Computed values

beta-Si3N4, C on the N site (C(N)), 2c N site (threefold axis), q = +1, C off-site, no free-carrier scattering, 1×10²⁰ cm⁻³, direction-averaged | r²SCAN + T-matrix and Boltzmann transport (remark: this method missed its lab check on dopants that give free carriers; the defect's scattering is probably a little low; this method makes the pure crystal's conductivity far too high; a defect's relative effect may be much too large) | reduction of the lattice thermal conductivity at 300 K: 31 %
a Si vacancy near the interface of SiO2 on Si(111), 4.9 Å into the Si from interface 1, at a site bonded to 4 Si | DFT-HSE06 (remark: one site in one model) | net spin moment (charge state +1): 1 μB | shortest distance across the vacancy, Si-Si (charge state +1): 2.81 Å | largest Hirshfeld spin of one atom, on Si (charge state +1): 0.40 μB
C_1 on clean RuAl(110) | RPBE (remark: the same calculation in r2SCAN+rVV10 missed its lab check on barriers) | hopping diffusion barrier in the easiest direction: 1.615 eV
a parallel bilayer of CdCl2 on SnSe2 in AbC AbC stacking, sites lettered from the bottom, anions in capitals, strained to a common lattice | HSE06-D3(BJ) on r²SCAN+rVV10 geometries (remark: not checked against measurements) | electrostatic potential step (vacuum above minus below): 69.8 mV
amorphous ternary oxide containing gallium and zinc in a mole ratio of 1 to 2, O atom (bonded to 1 Ga and 2 Zn; 2.69 Å from the defect) at an O vacancy holding one H (charge -1; as H on metal; the missing O was bonded to 1 Ga and 3 Zn; nearest metals Ga at 1.7 Å, Zn at 1.9 Å, Zn at 2.1 Å, Zn at 2.3 Å and Ga at 3.5 Å) | HSE06 on r²SCAN geometries (remark: such values missed their lab check; a learned potential made the glass; metals trap two of the electrons, and in HSE06 such forms are almost never as stable as charge +1; the sign means little, as η is near 1) | quadrupole coupling C_Q of ¹⁷O: 4.59 MHz
vacancy-compensated Lu-doped Pca2₁ HfO2, Lu on 6.25% of cation sites and vacancies on 1.56% of O sites, Hf30Lu2O63 SQS supercell, one configuration, matched to the polar phase's (111) plane at -2% biaxial strain, own lowest-energy orientation | r²SCAN+rVV10 (remark: not checked against measurements) | shortest edge of the pseudocubic cell: 5.003 Å | middle edge of the pseudocubic cell: 5.035 Å | longest edge of the pseudocubic cell: 5.190 Å
a single C adatom on bare WC(0001), ending in W | r²SCAN+rVV10 (remark: this method missed its lab check on barriers) | hopping diffusion barrier in the easiest direction: 0.513 eV
wurtzite GaN, Sn on the Ga site neighboring Ca on the Ga site (Sn(Ga)–Ca(Ga)), charge +1, spin 1/2, about C1 symmetry, nucleus: Ga with 4 N at 1.93 to 1.95 Å, 4.65 Å from the atom with the most spin | r²SCAN on HSE06 geometries | net spin on the atom (in its Voronoi cell): 0.003 electrons
ZrC in Fm-3m, no. 225, In diffusing by the vacancy mechanism, Zr-site substitutional–vacancy pair, vacancy also on the Zr site | DFT-r2SCAN (remark: this method missed its lab check; a lower path may be missing) | activation energy of diffusion at a fixed vacancy concentration: 2.66 eV
clean (100) facet of TiN, ordered monolayer of the amine C4H11N (R-NH2 → RNH2*, R = butyl), coverage 4.48 molecules nm⁻², 2 per surface cell | optB88-vdW on rev-vdW-DF2 geometries (remark: not checked against measurements; noisy by about 0.05 eV) | work function of the uncoated surface: 3.18 eV
single Zr atom on freestanding 1T-HfS2 monolayer with one S vacancy in the top S layer | HSE06+rVV10 on r²SCAN+rVV10 geometries (remark: the same calculation in r2SCAN+rVV10 missed its lab check; a site away from the opening is lower) | binding energy (at its deepest site, against the free atom, positive if bound): 5.78 eV | energy relative to an adatom on the pristine sheet (at its deepest site): -0.77 eV
HfSiO4 in I41/amd, B on Si's site next to Si on Hf's site, charge 0, spin 1/2, about C1 symmetry, nucleus: Si with 5 O at 1.68 to 1.86 Å, part of the defect, 1.68 Å from the atom with the most spin | DD-PBE0 on HSE06 geometries (remark: a lower, rearranged state exists; the isotropic part lacks core polarization) | isotropic ²⁹Si hyperfine coupling a: 40.3 MHz | axial ²⁹Si hyperfine coupling b (A∥ = a + 2b): 0.96 MHz
bare anatase TiO2(101), surface Ti atom (bonded to 5 O, and to O of the adsorbate; 0.7 Å below the adsorbate-free surface's top heavy atom) beside intact adsorbed acetic acid, coverage 0.86 per nm² | HSE06 ΔSCF on r²SCAN+rVV10 geometries (remark: its calibration, in a metal, may not carry over; less sure for a transition metal in a compound) | core-level Ti 2p3/2 binding energy (from the vacuum level of the adsorbate-free surface, calibrated to one measured line): 463.84 eV
NO adsorbed on silicon-terminated NiSi2(111) after deposition of 15.6 at./nm² of silicon, in-plane cell area 1.15 nm² | RPBE//rev-vdW-DF2 (remark: the same calculation in rev-vdW-DF2 missed its lab check on clean surfaces; the surface itself rearranges) | adsorption energy (negative if bound): -0.82 eV | change in adsorption energy from the clean surface (positive if weaker): 0.13 eV
amorphous ternary oxide containing gallium and zinc in a mole ratio of 5 to 1, Zn atom (bonded to 4 O; 3.60 Å from the defect) at interstitial H (charge -1; as H on metal; nearest metals Ga at 1.5 Å, Zn at 2.2 Å, Ga at 2.7 Å, Ga at 3.0 Å and Ga at 3.3 Å) | DFT-r2SCAN (remark: not checked against measurements; a learned potential made the glass; usually not the lowest form at this charge; includes a lasting rearrangement of the glass; without the cell's charged background, about 0.2 eV higher per unit of positive charge; with the core hole its sign may differ) | initial-state Zn 1s binding-energy shift (relative to its element's mean in the defect-free film): -0.57 eV | initial-state Zn 1s binding-energy shift (relative to the same atom without the defect): -0.08 eV
reaction Ni(Me-amd)2(g) + 15 O3(g) → Ni(s) + 4 CO2(g) + 4 HCN(g) + 15 O2(g) + 7 H2O(g), Me-amd: N,N'-dimethylacetamidinate | ωB97M-V with measured sublimation enthalpies (remark: this method missed its lab check) | reaction enthalpy at 298 K: -57.39 eV